Calculated properties

With r2SCAN, we obtain for a Zn atom (bonded to 4 O; 2.91 Å from the defect) at an O vacancy (charge +2; the missing O was bonded to 2 Ga and 1 Zn; nearest metals Zn at 1.8 Å, Ga at 2.2 Å, Ga at 2.3 Å, Zn at 2.9 Å and Zn at 3.4 Å) in amorphous InGaZnO4 (remark: such values missed their lab check; a learned potential made the glass) a quadrupole coupling C_Q of ⁶⁷Zn of -20.2 MHz and a field-gradient asymmetry η of 0.45.